First-principles data

Compound & Space group & Case & Method & Remark & Result \\
\hline
2H-MoS2 (P63/mmc) with Se on 2.08% of the S sites (7.7×10²⁰ cm⁻³) & - & bulk layered crystal, periodic array of neutral dopants, at the undoped r2SCAN+rVV10 lattice, site symmetry 3m & r²SCAN+rVV10 & not checked against measurements & mean nearest-neighbor distance of Se 2.523 Å; displacement of Se from the lattice site 0.15 Å; mean nearest-neighbor distance of the replaced atom in the undoped host 2.405 Å \\
Sn atom at the [1-210]-axis symmetric tilt grain boundary on the (20-21) plane of hcp Ru & - & replacing Ru at the most open boundary site, coverage of one solute atom per 0.72 nm² & r2SCAN meta-GGA & this method missed its lab check & segregation energy from a substitutional site in bulk Ru (negative if bound) -1.01 eV \\
reaction SiCl* + H* → HCl* + Si* on Si-terminated tetragonal MoSi2(112) precovered with 14.5 O per nm² & - & slab area 1.24 × 10⁻¹⁴ cm² per cell & r²SCAN+rVV10//rev-vdW-DF2 & the same calculation in rev-vdW-DF2 missed its lab check on clean surfaces' barriers; the surface itself rearranges; the layer rearranges into a higher form than its reference, and a lower one may exist; the layer has a lower arrangement that the search missed; the barrier may be too high, as the path starts above the reactants' lowest state; may include a further rebuilding of the surface & reverse activation barrier from the separately adsorbed products 1.95 eV \\
amorphous In-Ga-Zn-O (In:Ga:Zn = 3:1:2) & - & O atom (bonded to 2 In and 1 Zn; to 3 In and 1 Zn without the defect; 2.69 Å from the defect) at an O vacancy holding two H (charge +2; as one H on metal and a hydroxyl; the missing O was bonded to 4 In; nearest metals In at 2.1 Å, In at 2.3 Å, In at 2.3 Å, In at 2.6 Å and Ga at 3.5 Å) & r2SCAN meta-GGA & not checked against measurements; a learned potential made the glass; without the cell's charged background, about 0.2 eV higher per unit of positive charge; with the core hole its sign may differ & initial-state O 1s binding-energy shift (relative to its element's mean in the defect-free film) -0.46 eV; initial-state O 1s binding-energy shift (relative to the same atom without the defect) -0.07 eV \\
V_O defect in the interface region of Al2SiO5 on GaN(0001) & - & Al2SiO5/GaN interface #1 (Ga-polar, (0001)), 2.6 Å on the amorphous Al2SiO5 side, bonded to 2 Si & HSE06 hybrid DFT & one site in one model; a metastable level; a nearby site is lower; a lower state of another sort isn't counted; not converged with the cell's size; this method missed its lab check & transition level above valence band of GaN (+1/0) 2.15 eV; transition level below conduction band of GaN (+1/0) 1.06 eV; transition level above valence band of amorphous Al2SiO5 (+1/0) 2.98 eV; transition level below conduction band of amorphous Al2SiO5 (+1/0) 2.74 eV \\
P_C–H complex near the interface between SiO2 and the polar faces of 4H-SiC & - & d = 3.8 Å into 4H-SiC, interface 1: SiO2/Si-face 4H-SiC(0001) & r2SCAN meta-GGA & one site in one model; shallow levels aren't counted; the passivant doesn't stay bonded at the defect & stable charge with the Fermi level at the VBM of 4H-SiC 2 e; stable charge with the Fermi level at the CBM of 4H-SiC 0.00 e \\
luzonite-type Ga3AlAs4 & - & hydrogen at the arsenic position (HAs), ordered phase of the alloy & HSE06 hybrid DFT & - & distance from the H atom to its nearest neighbour, Al (charge +2) 1.66 Å; displacement of the H atom from the lattice site (charge +2) 0.66 Å; distance from the H atom to its nearest neighbour, Al (charge 0) 1.84 Å; displacement of the H atom from the lattice site (charge 0) 1.26 Å; distance from the H atom to its nearest neighbour, Ga (charge -2) 1.61 Å; displacement of the H atom from the lattice site (charge -2) 1.13 Å \\
AlS/HfS2 bilayer with AlS in the GaSe structure on top, antiparallel, AbC BaaB stacking & - & stacking sequence read from the bottom up, capital letters denote anions, lattice-matched by strain & DFT-LDA & not checked against measurements & energy relative to AbC AccA stacking 19.03 meV per unit cell; interlayer spacing between the facing atomic planes 3.024 Å; electrostatic potential step (vacuum above minus below) 16.7 mV; interlayer shear mode of rigid layers 13.3 cm-1; interlayer breathing mode of rigid layers 35.4 cm-1 \\
low-density amorphous InGaZnO4 (4.75 g/cm³) & - & In atom (neighbours O at 2.05, 2.15 and 2.18 Å; nearest metal Zn at 2.98 Å; 2.11 Å from the defect) with the most spin in its sphere at an O vacancy holding one H (charge 0; as H on metal; the missing O was bonded to 2 In and 1 Zn; nearest metals In at 2.1 Å, Zn at 2.5 Å, In at 2.5 Å, Zn at 2.6 Å and Zn at 3.7 Å) & HSE06 on r²SCAN geometries & not checked against measurements; a learned potential made the glass; this method's Ga and In couplings were 30 to 70% too small in two measured radicals; the isotropic part lacks core polarization; this form is never the stable one in HSE06 & isotropic ¹¹⁵In hyperfine coupling 7642 MHz; principal ¹¹⁵In hyperfine value (smallest in size) 7541 MHz; principal ¹¹⁵In hyperfine value (middle in size) 7543 MHz; principal ¹¹⁵In hyperfine value (largest in size) 7843 MHz \\
indium gallium oxide (amorphous, 2 In per 1 Ga) & - & In atom (bonded to 6 O; 3.45 Å from the defect) at interstitial H (charge -1; as H on metal; nearest metals Ga at 1.6 Å, In at 2.1 Å, In at 2.6 Å, In at 3.2 Å and In at 3.5 Å) & r2SCAN meta-GGA & such values missed their lab check, which had only other elements; a learned potential made the glass; usually not the lowest form at this charge & quadrupole coupling C_Q of ¹¹⁵In 198 MHz; field-gradient asymmetry η 0.87 \\
aluminum-doped Hf0.5Zr0.5O2 in the polar Pca2_1 phase, Al on 12.5% of cation sites with compensating V_O on 3.12% of O sites & - & in-plane lattice fixed to the polar phase's (001) plane at -2% biaxial strain, most stable orientation of this phase, one Hf14Zr14Al4O62 special quasirandom structure & r²SCAN+rVV10 & - & effective coordination number of Al 4.9; mean bond length of Al 1.892 Å; effective coordination number of Hf 6.5; mean bond length of Hf 2.119 Å; effective coordination number of Zr 6.3; mean bond length of Zr 2.128 Å \\
ligand-exchange pathway from Ru(CH3)F4 + Al(CH3)3 to Ru(CH3)2F3 + Al(CH3)2F in the gas phase & - & - & PBE0-D3(BJ)//ωB97X-D3(BJ) & not checked against measurements & reaction enthalpy at 298 K -136.5 kJ/mol \\
o-HfO2 & Pca21, no. 29 & hydrogen–nitrogen defect pair (H_i–N_O), charge +1, spin 1/2, on the O site with 3 Hf at a mean 2.10 Å, about C1 symmetry, nucleus: Hf with 6 O at 2.03 to 2.25 Å and 1 N at 2.22 Å, 2.22 Å from the atom with the most spin & PBEsol on HSE06 geometries & this charge is never the stable one; the electron may be partly the host's own; the isotropic part lacks core polarization & isotropic ¹⁷⁷Hf hyperfine coupling a -6.49 MHz; axial ¹⁷⁷Hf hyperfine coupling b (A∥ = a + 2b) 0.72 MHz \\
indium zinc oxide (amorphous, 1 In per 5 Zn) & - & O atom (bonded to 4 Zn; 2.96 Å from the defect) at an O vacancy holding two H (charge +2; as one H on metal and a hydroxyl; the missing O was bonded to 4 Zn; nearest metals Zn at 1.7 Å, Zn at 2.0 Å, Zn at 2.2 Å, Zn at 2.6 Å and In at 3.1 Å) & r2SCAN meta-GGA & such values missed their lab check; a learned potential made the glass; includes a lasting rearrangement of the glass & quadrupole coupling C_Q of ¹⁷O -1.43 MHz; field-gradient asymmetry η 0.76 \\
hydroxylated (0001) surface of hexagonal La2O3 with 10.0 OH groups per square nanometer & - & gain peak (mostly the O-H stretch of weakly hydrogen-bonded OH bonded to three La) in the infrared difference spectrum (after less before, reacting groups only, field normal to the surface, 20 cm-1 line width) of the step O-H* + SiMe3(NMe2) → O-SiMe3* + HNMe2, computational cell 1.2 nm² in area & r²SCAN+rVV10 & not checked against measurements; one of several forms of this termination; the product may have lower forms & infrared intensity gained (per cell, as that of one line of the same height) 26 km/mol \\
BaZrO3 (perovskite, 8 f.u. cell, 1 C in place of Zr) & - & stress-free, space group Cm, pseudocubic axes a ≤ b ≤ c & DFT-LDA & the same calculation in PBEsol on the r2SCAN+rVV10 structure missed its lab check & optical permittivity along a 4.63; optical permittivity along b 4.67; optical permittivity along c 4.67 \\
indium zinc oxide (amorphous, 2 In per 1 Zn) & - & O atom (bonded to 3 In and 1 Zn; 3.23 Å from the defect) at an O vacancy holding two H (charge +2; as one H on metal and a hydroxyl; the missing O was bonded to 4 In; nearest metals In at 2.1 Å, In at 2.3 Å, In at 2.3 Å, In at 2.7 Å and Zn at 3.7 Å) & HSE06 on r²SCAN geometries & such values missed their lab check; a learned potential made the glass & quadrupole coupling C_Q of ¹⁷O 3.10 MHz \\
OH-terminated α-Al2O3(0001) with 15.3 bridging OH nm⁻² & - & band of the Si-O stretch of O bonded to two Al and Si (mixed with the bend of OH bonded to two Al; skeletal bend at Si bonded to three C and O; one mode per cell) at the reacting site before the step O-SiMe3* + TiCl4 → O-TiCl3* + SiMe3Cl (earlier: SiMe3(NMe2) binds at O-H and loses NMe2 as HNMe2), computational cell 1.4 nm² in area & rev-vdW-DF2 & not checked against measurements & infrared intensity (per cell, field normal to the surface) 66 km/mol \\
reactant complex of the gas-phase abstraction Hf(N(CH3)2)3Cp + CH3 → Hf(CH3NCH2)(N(CH3)2)2Cp + CH4 & - & spin multiplicity 2 & ωB97X-D3(BJ) & - & C-H distance (bond that the reaction breaks) 1.11 Å; C-H Mayer bond order (bond that the reaction breaks) 0.95; C-H distance (bond that the reaction forms) 3.07 Å; C-H Mayer bond order (bond that the reaction forms) 0.00 \\
Al(CH3)ClI on Al/Cu-terminated θ-CuAl2(101) & - & - & rev-vdW-DF2 & - & Al-Cl bond length within the adsorbate 2.43 Å; Al-I bond length within the adsorbate 2.72 Å \\
a bilayer of GaSe-type GaInSe2 (Se-Ga-In-Se from the bottom) in AbbA BccB stacking & - & sites lettered from the bottom, anions in capitals & rev-vdW-DF2 with spin-orbit coupling & not checked against measurements & valence band maximum relative to the vacuum above (at 0.19 of the way from Γ to K) -5.910 eV; share of the valence band maximum on layer 1 from the bottom 37 %; share of the valence band maximum on layer 2 from the bottom 63 %; conduction band minimum relative to the vacuum above (at Γ) -5.018 eV; share of the conduction band minimum on layer 1 from the bottom 60 %; share of the conduction band minimum on layer 2 from the bottom 40 % \\
α-cristobalite SiO2(101) slab with single (Q3) silanols at a coverage of 4.9 nm⁻² & - & C atom (in C2H6Ga; bonded to 3 H and C) of the adsorbed product of the step O-GaEt2* → O-GaHEt* + CH2=CH2 (earlier: GaEt3 binds at O-H and loses Et as C2H6), θ = 0.61 nm⁻² & PBEsol ΔSCF on r²SCAN+rVV10 geometries & not checked against measurements; the product may have lower forms & core-level C 1s binding-energy shift (relative to C bonded to 3 H and C in gaseous GaEt3) -0.44 eV \\
single F atom inserted into amorphous Ta50Si20N30 & - & mean of per-cell values, not corrected for tunneling & PBEsol + harmonic transition-state theory on rescaled r²SCAN geometries and vibrations & not checked against measurements; a most stable site has a host atom moved to another place, and a lower one may have been missed; the glass itself settled at a site, which makes this unsure; for H in metallic glasses such barriers are mostly above the measured ones; a learned potential made the glass; may be off by several orders of magnitude & log10 of the diffusivity in m²/s (25 °C) -49.5; log10 of the diffusivity in m²/s (100 °C) -40.9; log10 of the diffusivity in m²/s (400 °C) -25.7 \\
TiC & Fm-3m, no. 225 & beryllium diffusion via vacancies, C-site substitutional–vacancy pair, vacancy also on the C site & optB86b-vdW on r²SCAN geometries & not checked against measurements & solute-vacancy binding energy (positive if they attract) 0.07 eV \\
H2O(ads) → OH(ads) + H(ads) on Ir(111) at a CO precoverage of 7.8 nm⁻² & - & slab area 1.03 × 10⁻¹⁴ cm² per cell & r²SCAN+rVV10//rev-vdW-DF2 & the same calculation in rev-vdW-DF2 missed its lab check on clean surfaces' barriers; the layer rearranges into a higher form than its reference, and a lower one may exist; it binds differently on the clean surface & energy of the transition state less that on the clean surface, both relative to the gas 0.28 eV \\
the reaction Pt(CH3)2(cod)(g) + 2 HCHO(g) → Pt(s) + 5 C2H2(g) + 2 CO(g) + 6 H2(g) & - & cod: 1,5-cyclooctadiene & ωB97M-V with measured sublimation enthalpies & this method missed its lab check & reaction enthalpy at 298 K 10.73 eV \\
single Au adatom on monolayer MoTe2 & - & - & transition-state theory on r²SCAN+rVV10 & this method missed its lab check on barriers; only a scale, as the barrier is under 3 kT & rate per path of hopping in the easiest direction (400 °C) 1.1e+11 s⁻¹ \\
protonolysis reaction Al(CH3)2Cl(g) + CH3CH2OH(g) → Al(CH3CH2O)(CH3)Cl(g) + CH4(g) & - & - & ωB97X-D3(BJ) & - & Al-O distance (new bond in the first product) 1.68 Å; Al-O Mayer bond order (new bond in the first product) 1.21; Hirshfeld charge on the Al in the first product 0.60 e; H-C distance (new bond in the second product) 1.10 Å; H-C Mayer bond order (new bond in the second product) 1.00 \\
F⁻ attack on SiF3-CH2Si(OH)3 (a cluster representing SiC or SiCO) with Si–C cleavage in water & - & 3 additional explicit water molecules, 1 M etchant, associative mechanism & PBE0-D3(BJ)/SMD//B3LYP-D4 & this method missed its lab check & Gibbs energy of the product complex relative to the separated reactants (25 °C) -101.2 kJ/mol \\
β-Si3N4(0001) surface with 6.0 NH2/nm² and 6.0 NH/nm² & - & reaction N-H* + Ti(C5Me5)(OMe)3 → N-Ti(C5Me5)(OMe)2* + MeOH (first ligand exchange), simulation box cross-sectional area: 1.50 nm2 & HSE06-D3(BJ)//r²SCAN+rVV10 with a ωB97M-V cluster correction & not checked against measurements & adsorption energy before reaction (negative if bound) -0.97 eV; reaction energy (from the separated reactants to the separated products) -0.03 eV; reaction energy (from the separated reactants to the adsorbed products, before desorption) -0.49 eV; desorption energy of the gaseous product 0.46 eV \\
tetragonal SrTiO3 & - & mercury at the titanium position (HgTi), total magnetic moment 1 μB for q = +1 and 0 μB for q = 0, metastable configuration at q = +1 & HISS & one charge is never the lowest (negative U); depends on the cell's size; may include a distortion of the host itself; such barriers missed their lab check, and real ones can be far lower & classical capture barrier from the configuration-coordinate curves (electron capture at charge +1) 0.39 eV; Marcus capture barrier (electron capture at charge +1) 0.46 eV; classical capture barrier from the configuration-coordinate curves (hole capture at charge 0) 0.03 eV; Marcus capture barrier (hole capture at charge 0) 0.02 eV \\
ferroelectric LiNbO3 & R3c & Ir on Nb's site & HSE06 hybrid DFT & - & emission width at 300 K (hole capture at charge -1) 0.67 eV \\